Task: estimate the rev-vdW-DF2 result for the reaction Sc(Me-amd)Cp2* → Sc(Me-amd)(Cp)* + (Cp)* on Al/Sc-terminated Al3Sc(111) precovered with 6.9 H per nm² (2.03 nm² cell, Me-amd: N,N'-dimethylacetamidinate) (remark: this method missed its lab check on clean surfaces' barriers; the search may have missed a lower arrangement of the layer; the barrier may be far too high, as the top wasn't joined to the reactant; no saddle, as the path falls straight to the products).
Answer: energy of the proposed path's top above the adsorbed reactant 0.65 eV

Q: What does r2SCAN give for an As–Al defect pair (As_Si–Al_Si) in α-quartz silica (net spin moment: 0 μB for charge 0, 1 μB for charge -1) (remark: one charge is never the lowest (negative U); the carrier changes its orbital on the way; from an extrapolated curve; such barriers missed their lab check, and real ones can be far lower)?
A: The classical capture barrier from the configuration-coordinate curves (electron capture at charge 0) is 0.08 eV, the Marcus capture barrier (electron capture at charge 0) is 0.05 eV and the Marcus capture barrier (hole capture at charge -1) is 0.29 eV.

Q: What does r2SCAN give for a vacancy–Sr defect pair (Vac_O–Sr_Zr) in monoclinic zirconium dioxide (lowest-energy structure taken separately for each charge) (remark: not checked against measurements)?
A: The transition level above valence band (-1/-2) is 4.10 eV, the pressure coefficient of the transition level's height above the valence band (-1/-2) is 11 meV/GPa and the pressure coefficient of the transition level's depth below the conduction band (-1/-2) is -11 meV/GPa.

Task: estimate the harmonic transition-state theory on RPBE//rev-vdW-DF2 result for the reaction CH3NH* → CH3N* + H* on Al-terminated D023-ZrAl3(110).
Answer: log10 of the forward rate constant in s⁻¹ (200 °C) -1.6, log10 of the forward rate constant in s⁻¹ (300 °C) 1.0, log10 of the forward rate constant in s⁻¹ (400 °C) 2.8 and log10 of the backward rate constant in s⁻¹ (300 °C, per site at unit coverages) 3.7

Q: What does LDA give for rutile TiO2 with 2 Ti replaced by Sc and 1 oxygen vacancy in a supercell of 24 formula units (lowest in energy of the configurations sampled, zero-stress P1 structure, undistorted rutile axes a ≤ b, monodomain at 0 K with strain held fixed) (remark: the same calculation in r2SCAN+rVV10 missed its lab check; the cell is polar, so this may be a frozen ferroelectric's response; undoped rutile TiO2 comes out much too soft)?
A: The lowest principal static permittivity is 104, the middle principal static permittivity is 202 and the highest principal static permittivity is 307.

Q: What does r2SCAN give for a Ga atom (bonded to 5 O; to 4 O without the defect; 3.57 Å from the defect) at interstitial H (charge -1; as a hydroxyl; nearest metals Ga at 2.2 Å, Zn at 2.5 Å, Ga at 2.5 Å, Ga at 2.7 Å and Ga at 3.1 Å) in non-crystalline Ga-Zn oxide of metal composition Ga:Zn = 5:1 (remark: such values missed their lab check; a learned potential made the glass; metals trap two of the electrons; includes a lasting rearrangement of the glass)?
A: The quadrupole coupling C_Q of ⁷¹Ga is -9.4 MHz and the field-gradient asymmetry η is 0.61.

Task: estimate the ωB97M-V/SMD//B3LYP-D4 result for the aqueous cleavage of the In-P bond of In(OH)2(H2O)-PH2 (a cluster model of InP) by acid hydrolysis with H3O⁺ (4 further explicit waters, etchant at 1 mol/L, hydrolysis) (remark: this method missed its lab check; includes the metal's uptake of water; the metal may hold too few waters).
Answer: electronic energy of the reactant complex relative to the separated reactants -125.1 kJ/mol, electronic energy of the first transition state relative to the separated reactants (H transfer) -19.2 kJ/mol, electronic energy of the intermediate relative to the separated reactants (with the bond whole and no new group other than water on the metal) -84.6 kJ/mol, electronic energy of the second transition state relative to the separated reactants (In-P breaks) -68.3 kJ/mol and electronic energy of the product complex relative to the separated reactants -81.6 kJ/mol

Q: What does r2SCAN give for Hf at an Mo site in a-MoN (mean value over the sites sampled) (remark: not checked against measurements; a learned potential made the glass)?
A: The substitution energy (against bulk Hf and bulk Mo) is -2.00 eV.